Computed values

| Formula | Space group | Case | Method | Result |
|---|---|---|---|---|
| TiW3 | R-3m | (0001) face, 5.5 Å thick layer | DFT (r2SCAN) | average nearest-neighbor distance ⟨d_NN⟩ 2.564 Å; film thickness t from the outermost nuclear positions 4.430 Å; smallest interatomic separation 2.508 Å |
| AgCu4Ni | P-3m1 | - | hybrid DFT (HSE06) | density of electronic states g(E) within roughly 0.2 eV on either side of the Fermi level 0.226 states/eV per atom; spin polarisation in the vicinity of the Fermi level -0.16 %; largest local magnetic moment (spin contribution) 1.096 Bohr magnetons |